First-principles data

DFT-r2SCAN run on rhombohedral TiMnCl6 (#148) finished: volume = 22.6 Å3/atom
MACE-MPA-0 (machine-learned potential) run on Co3GaC (Pm-3m) finished: volume = 10.4 Å3/atom